Calculated properties

Rb2Mn2O3F2 (C2/m); PBE+U; lattice parameter a 12.12 Å; lattice parameter b 8.765 Å; c lattice constant 6.754 Å; interaxial angle β in the conventional cell 91.40 deg
FeB-type HfSi, +4.5% [001]/[010] shear strain; LDA (VWN); density of states N(E) averaged over approximately E_F ± 0.2 eV 0.225 states/eV per atom